Computed values

Compound & Symmetry & Theory & Remark & Onset of direct absorption at 1 per μm [eV] & Calculated onset above band gap [eV] & Onset of direct absorption at 10 per μm [eV] & Direct absorption at 589 nm [per μm] & Efficiency of an ideal solar cell 0.5 μm thick by direct absorption [%] \\
\hline
ZnAl2SiO6 & C2/c & r²SCAN shifted to the HSE06 gap & - & 6.48 & 0.79 & 7.22 & 0.00 & 0.0 \\
monoclinic double perovskite Sr$_{2}$SmNbO$_{6}$ & - & r²SCAN shifted to the HSE06 gap & 4f levels left out & 5.04 & 0.24 & 5.19 & 0.00 & 0.0 \\
melanothallite (Cu$_{2}$OCl$_{2}$) & - & r²SCAN shifted to the HSE06 gap & - & 3.26 & 0.12 & 3.34 & 0.00 & 2.6 \\
sodium sulfate (Na$_{2}$SO$_{4}$) & Pnma & r²SCAN shifted to the HSE06 gap & - & 8.48 & 1.29 & 9.27 & 0.00 & 0.0 \\